DFT results

At the DFT-r2SCAN level, delta-AuSn [P63/mmc] shows a formation energy from the elements of -0.13 eV/atom. When it is measured, the formation enthalpy is -30.45 kJ/mol (Δ, 273 K).

At the HSEsol level, hcp Gd [P6₃/mmc] shows a net magnetic moment μ of 7.88 Bohr magnetons per atom. Measurements on it find a saturation moment per atom of 7.55 μB (bulk).